DFT results

Q: What does r²SCAN give for Ge$_2$B$_2$O$_5$ [P1, #1] (remark: signs depend on the cell's orientation)?
A: The EO coefficient r61 is 0.09 pm/V, the EO coefficient r41 is 0.08 pm/V, the EO coefficient r62 is 0.07 pm/V, the EO coefficient r22 is 0.04 pm/V, the EO coefficient r63 is -0.04 pm/V and the EO coefficient r31 is -0.03 pm/V.

Q: What does HSE06 with spin–orbit coupling give for holes in CH$_4$N$_3$Rb [Pnma, #62]?
A: The thermopower S with 1e+18 carriers/cm³ at 900 K is 750 μV K⁻¹, the thermopower S with 1e+19 carriers/cm³ at 900 K is 552 μV K⁻¹, the thermopower S with 1e+20 carriers/cm³ at 900 K is 354 μV K⁻¹ and the thermopower S with 1e+21 carriers/cm³ at 900 K is 162 μV K⁻¹.

Task: estimate the r²SCAN result for RuAlO$_4$ [P2$_1$/c, #14].
Answer: mean Al on-site force constant 253 N/m, mean Ru on-site force constant 571 N/m and mean O on-site force constant 260 N/m

Task: estimate the HSE06 with spin–orbit coupling result for n-type carriers in Be$_5$Hf [P6/mmm, #191].
Answer: thermopower S with 1e+18 carriers/cm³ at 900 K 19 μV K⁻¹, thermopower S with 1e+19 carriers/cm³ at 900 K 19 μV K⁻¹, thermopower S with 1e+20 carriers/cm³ at 900 K 18 μV K⁻¹ and thermopower S with 1e+21 carriers/cm³ at 900 K 14 μV K⁻¹